Simulation summary

amorphous InGaZnO4, Zn atom (bonded to 4 O; 1.63 Å from the defect) at an O vacancy (charge +2; the missing O was bonded to 2 Ga and 1 Zn; nearest metals Zn at 1.6 Å, Ga at 2.3 Å, Ga at 2.3 Å, Ga at 2.6 Å and Ga at 3.2 Å)
functional: LAK on r²SCAN geometries
remark: such values missed their lab check; a learned potential made the glass
⁶⁷Zn quadrupolar coupling constant C_Q: -30.1 MHz